First-principles data

| formula | space group | case | functional | formation energy [eV] |
|---|---|---|---|---|
| Hf4Ni3Pd9 | P-6m2 | neutral Ni vacancy, Ni-rich | r2SCAN | 1.70 |
| Li$_2$B$_5$C$_2$N$_3$ | C222$_1$ | $\mathrm{V_{N}}^{0}$, N-rich limit | r2SCAN | 6.79 |
| GeSi4 | I41/a | neutral Si vacancy, Si-rich | r2SCAN | 3.89 |
| Ni$_7$MnO$_8$ | Fm$\bar{3}$m | $\mathrm{V_{Ni}}^{0}$, Ni-rich limit | r2SCAN+U | 1.31 |
| NaTlCu$_{12}$Al$_{16}$Th$_2$O$_{48}$ | Cmmm | $\mathrm{V_{O}}^{0}$, O-rich limit | r2SCAN | 2.42 |
| Hf$_{12}$Nb$_{37}$Ge$_{23}$ | Pm | $\mathrm{V_{Nb}}^{0}$, Nb-rich limit | r2SCAN | 0.41 |
| IrGa | C2/m | $\mathrm{V_{Ir}}^{0}$, Ir-rich limit | r2SCAN | 0.73 |
| AlB$_{12}$C$_6$N$_{10}$ | Amm2 | $\mathrm{V_{N}}^{0}$, N-rich limit | r2SCAN | 7.08 |
| Cu3NdNi4O12 | Im-3 | neutral missing O atom (VO), in the oxygen-rich limit | r2SCAN | 1.91 |
| Lu$_7$HfW$_{11}$SbO$_{48}$ | P1 | $\mathrm{V_{O}}^{0}$, O-rich limit | r2SCAN | 2.14 |
| Hf$_{20}$Nb$_6$N$_{27}$ | Fm$\bar{3}$m | $\mathrm{V_{N}}^{0}$, N-rich limit | r2SCAN | -0.39 |
| CdScHf$_2$N$_2$ | P6$_3$/mmc | $\mathrm{V_{N}}^{0}$, N-rich limit | r2SCAN | 4.59 |
| lithium metagermanate | Cmc2$_1$ | $\mathrm{V_{Ge}}^{0}$, Ge-rich limit | r2SCAN | 8.36 |
| Sr$_5$Bi$_2$Te$_2$ | R3 | $\mathrm{V_{Te}}^{0}$, Te-rich limit | r2SCAN+rVV10 | 4.55 |
| KYTe$_2$ | R$\bar{3}$m | $\mathrm{V_{Te}}^{0}$, Te-rich limit | r2SCAN+rVV10 | 4.48 |
| LiMg$_2$Al$_2$PTe$_4$ | C222$_1$ | $\mathrm{V_{Mg}}^{0}$, Mg-rich limit | r2SCAN | 1.97 |
| Ni$_4$Mn$_3$ScTi$_8$O$_{24}$ | R3 | $\mathrm{V_{O}}^{0}$, O-rich limit | r2SCAN | 5.42 |
| BaYbS$_2$ | R$\bar{3}$m | $\mathrm{V_{S}}^{0}$, S-rich limit | r2SCAN+rVV10 | 5.40 |
| Ca$_3$Mg$_8$Rh$_4$ | Fm$\bar{3}$m | $\mathrm{V_{Rh}}^{0}$, Rh-rich limit | r2SCAN | 0.53 |
| TiSi$_6$(BH$_4$)$_4$F$_{24}$ | C2 | $\mathrm{V_{B}}^{0}$, B-rich limit | r2SCAN+rVV10 | 0.62 |
| Li$_3$Tl$_3$Cu$_2$In$_2$S$_{10}$ | C2 | $\mathrm{V_{Cu}}^{0}$, Cu-rich limit | r2SCAN | 1.41 |
| Zr$_5$MoN$_6$ | C2/m | $\mathrm{V_{N}}^{0}$, N-rich limit | r2SCAN | 2.84 |
| LiBe2BO4 | I-42m | neutral O vacancy, O-rich | r2SCAN | 7.55 |
| Cs$_2$BeAlTiO$_4$(AsO$_4$) | Pc | $\mathrm{V_{O}}^{0}$, O-rich limit | HSE06 | 2.53 |
| KSr$_2$YTe$_4$ | Cmmm | $\mathrm{V_{Te}}^{0}$, Te-rich limit | r2SCAN+rVV10 | 4.59 |
| chalcopyrite silver aluminum ditelluride | - | $\mathrm{V_{Al}}^{0}$, Al-rich limit | r2SCAN+rVV10 | 3.29 |
| Zr36Cd18N19 | Amm2 | neutral N vacancy, N-rich | r2SCAN | 1.92 |
| YCd$_2$AsSe$_2$ | P$\bar{3}$m1 | $\mathrm{V_{Se}}^{0}$, Se-rich limit | r2SCAN+rVV10 | 3.67 |
| Na$_2$Mo$_3$Se$_4$ | P$\bar{1}$ | $\mathrm{V_{Se}}^{0}$, Se-rich limit | r2SCAN | 3.33 |
| MgGa$_3$Ru$_4$(BO$_3$)$_8$ | R$\bar{3}$ | $\mathrm{V_{O}}^{0}$, O-rich limit | r2SCAN | 4.67 |
| Cs$_2$CdSe$_2$ | Ibam | $\mathrm{V_{Cd}}^{0}$, Cd-rich limit | r2SCAN+rVV10 | 3.23 |
| perovskite SrBiO$_3$ | - | $\mathrm{V_{Bi}}^{0}$, Bi-rich limit | r2SCAN | 3.98 |